## La8Bi3Te4Se [R-3m], W substituting for Bi, 1 in 6
rev-vdW-DF2 results
remark: doubtful: it includes the strain energy of another functional's geometry
substitution energy: 5.03 eV

## MnGa [R-3m, rhombohedral], Ti(Mn) (site 1 of 3), 1 in 13
PET-OMat-S (machine-learned potential) results
substitution energy: -0.36 eV

## Cu2HgSnTe4 [I-42m], V substituting for Cu, 1 in 8
PBEsol results
remark: doubtful
substitution energy: 1.04 eV

## Ti2Ge [I4/mcm], Al substituting for Ge, 1 in 8
PET-OMat-S (machine-learned potential) results
substitution energy: 1.02 eV